Simulation summary

C8H20AuF6N4P (space group C2/m); r2SCAN+rVV10; energy above hull 154 meV/atom; cohesive energy 4.15 eV/atom; density 2.39 g/cm³; formation energy with spin-orbit coupling -0.638 eV/atom
Y2Ag3AuAl4 (space group P-4m2); r2SCAN; states at the Fermi level 0.46 per eV per atom
W3Ru (space group Pm-3n); r2SCAN; states at Fermi level with spin-orbit coupling 1.10 per eV per atom; cohesive energy with spin-orbit coupling 7.11 eV/atom
Ni2CuAl3 (space group P4/mmm); r2SCAN; interband ε2 (0.5 eV) 47; interband ε2 (0.75 eV) 23; interband ε2 (1 eV) 13; interband ε2 (1.25 eV) 10; interband ε2 (1.5 eV) 8.0; interband ε2 (2 eV) 20